{"formula": "MnHfSc2", "sg": "P4/mmm, tetragonal", "xc": "HSE06", "magnetization M [μB per atom]": 1.11}
{"formula": "Mn5Sc", "sg": "F-43m, cubic", "xc": "PBEsol+SOC", "remark": "not the ground state", "magnetization M [μB per atom]": 1.49}
{"formula": "Pd2Pt2Co", "sg": "I4mm, tetragonal", "case": "at the lattice parameters of CoPt2Ni2", "xc": "HSE06", "magnetization M [μB per atom]": 0.70}
{"formula": "oxygen", "sg": "P4_2/mnm, tetragonal", "case": "pressurized to 3 GPa", "xc": "LDA", "magnetization M [μB per atom]": 0.96}